{"formula": "monoclinic zirconium oxide", "sg": "P2_1/c, no. 14", "case": "Hf–Ti defect pair (Hf(Zr)–Ti(Zr)), charge -1, spin 1/2, about C1 symmetry, nucleus: O with 3 Zr at 2.14 to 2.25 Å and 1 Ti at 2.20 Å, 2.2 Å from the atom with the most spin", "xc": "hybrid DFT (HSE06)", "principal component of A(¹⁷O) with the smallest absolute value [MHz]": -0.53, "¹⁷O principal hyperfine coupling constant (middle by magnitude) [MHz]": 3.59, "largest-magnitude principal value of the ¹⁷O hyperfine tensor [MHz]": 3.77, "core-polarization contribution to the ¹⁷O isotropic hyperfine coupling constant [MHz]": 0.01}
{"formula": "α-cristobalite SiO2(101), θ(F) = 4.9 nm⁻²", "case": "ligand transfer F* + AlF(CH3)2 → CH3* + AlF2(CH3), which hands CH3 to a top Si atom (originally bonded to 3 O and 1 F), cell area 1.63 nm²", "xc": "HSE06-D3(BJ)//r²SCAN+rVV10", "remark": "r2SCAN+rVV10 missed its lab check on barriers; a higher saddle may lie on the way", "reaction barrier with respect to the adsorbed reactant [eV]": 0.86, "energy of the transition state relative to the isolated reactants [eV]": 0.28, "reverse activation energy from an intermediate [eV]": 1.60, "effective activation energy E_a,eff (largest uphill climb from any state to a later one, desorption included) [eV]": 0.86}
{"formula": "aqueous Si(OSiH3)3-OSiH3 + H2PO4⁻ reaction (Si–O cleavage, SiO2 cluster model)", "case": "3 extra explicit H2O, [etchant] = 1 M, associative pathway", "xc": "LC-ωPBE-D3(BJ)/SMD//B3LYP-D4", "remark": "this method missed its lab check", "Gibbs energy change ΔG for forming the prereaction complex from the separated reactants at 25 °C [kJ mol⁻¹]": 24.4, "Gibbs free energy of the first transition state (Si-O bond formation) relative to the separated reactants at 25 °C [kJ mol⁻¹]": 52.2, "free energy of the adduct intermediate relative to the isolated reactants at 25 °C [kJ mol⁻¹]": 33.0, "ΔG‡ of the second TS (Si–O scission with H transfer, 25 °C) measured from the separated reactants [kJ mol⁻¹]": 51.4, "G_rel of the product complex (25 °C, reference: infinitely separated reactants) [kJ mol⁻¹]": 15.1}
{"formula": "elementary step Si3H8* → SiH3SiH2SiH2* + H* on the Si termination of NiSi2(111) at 8.7 nm⁻² Cl precoverage", "case": "A = 1.15 nm²", "xc": "rev-vdW-DF2", "remark": "this method missed its lab check on clean surfaces' barriers; the surface itself rearranges; the layer rearranges into a higher form than its reference, and a lower one may exist", "activation barrier relative to the adsorbed reactant [eV]": 1.58, "reverse E_a relative to isolated adsorbed products [eV]": 0.82, "apparent activation energy relative to the gas-phase reactant [eV]": 1.21, "ΔE_TS relative to the clean surface (gas-phase reference for both) [eV]": 1.00}
{"formula": "amorphous Al2O3 capacitor with W(110) electrodes and 6.2 excess O atoms per nm²", "case": "O atom (bonded to 3 Al at 1.70 to 1.86 Å; 2.7 Å from the defect's centre; 3.3 Å into the amorphous Al2O3 from the electrode's outer plane) at interstitial O (1.4 Å outside the electrode's outer plane) in a stack", "xc": "r²SCAN ΔSCF", "remark": "atoms' shifts narrowly missed their lab check; one small model of the interface; the stack has a lower, rebuilt form; the oxide's binding energies are probably too high", "O 1s XPS peak position in binding energy (E_F = 0, calibrated to one measured peak) [eV]": 531.72}
{"formula": "Mn diffusion along the Σ27 (115)[1-10] symmetric tilt grain boundary in fcc Cu", "xc": "DFT (PBEsol)", "remark": "the same calculation in r2SCAN missed its lab check; may depend on the cell's width", "activation energy in the easiest direction minus the bulk value [eV]": -0.31, "activation enthalpy of s·δ·D_gb relative to volume diffusion, lowest-energy direction [eV]": -0.49}
{"formula": "wurtzite aluminium nitride", "sg": "P6_3mc, no. 186", "case": "N self-interstitial, charge state +3, Cs symmetry", "xc": "DFT (r2SCAN)", "N–N bond length at the defect [angstrom]": 1.129, "total spin magnetic moment [μB]": 0}
{"formula": "zinc blende cadmium(II) telluride", "sg": "F-43m, no. 216", "case": "interstitial Si atom, at the chemical-potential limit giving the lowest formation energy, Δμ(Si) = 0 eV (elemental reference)", "xc": "r²SCAN+rVV10 with HSE06 band edges", "remark": "a lower state may be missing; not checked against measurements", "defect formation energy at the valence band maximum (q = +3) [eV]": 1.44, "defect formation energy at the valence band maximum (q = +2) [eV]": 1.22, "defect formation energy at the valence band maximum (q = +1) [eV]": 2.38, "defect formation energy at the valence band maximum (q = 0) [eV]": 3.32, "defect formation energy at the valence band maximum (q = -1) [eV]": 5.12, "defect formation energy at the valence band maximum (q = -2) [eV]": 6.82}